Formula	Space group	System	Theory	μ(Cd) [μB]	Relaxation volume [Å^3]	Closest Cd-Zr contact [angstrom]
Zr	P6₃/mmc, hexagonal	Cd_Zr	r2SCAN	0	-4.3	3.17